DFT results

With r²SCAN+D4, we obtain for the point defect I(Br) in a sheet of At2Br (1 in 12) (remark: doubtful) an ionization energy of 6.16 eV.
Calculations on a (10-10) slab of barium thallium antimonide BaTlSb (space group P63mc) (12.6 Å film) with r²SCAN yield an ionization energy of 3.29 eV.
With r²SCAN, we obtain for a (110) film of Cs2NaTiBr6 (about 8 Å thick) an ionization energy of 4.79 eV.
Calculations on a 2D form of Hf4SSe9Ti (space group Cm) (2 layers) with HSEsol yield an ionization energy of 6.03 eV.
With r²SCAN, we obtain for the (100) surface of RbCl2 (space group I4/mmm) (6.7 Å film) an ionization energy of 5.28 eV.
With LDA, we obtain for a (11-20) slab of AsGa2P (space group R-3m) (9.8 Å film) an ionization energy of 5.09 eV.
With MVS, we obtain for a (11-20) slab of HNSr2 (space group R-3m) (13.2 Å film) an ionization energy of 2.38 eV.
With PBEsol, we obtain for a 2D form of AtCaF an ionization energy of 5.72 eV.
With optB88-vdW, we obtain for a (110) slab of Br4HK5 (space group I4/mmm) (13.0 Å film) an ionization energy of 4.22 eV.
Calculations on a (010) slab of AsGaInSb (space group Cm) (6.5 Å film) with r²SCAN yield an ionization energy of 5.01 eV.
Calculations on a (100) slab of RuSeTe (space group P21/c) (12.3 Å film) with PBEsol (remark: doubtful: this method may have relaxed the cell to another structure than the given one) yield an ionization energy of 4.71 eV.
Calculations on a (010) slab of silver cadmium aluminum telluride AgCdAlTe3 (space group Cm) (8.9 Å film) with HISS+SOC yield an ionization energy of 5.91 eV.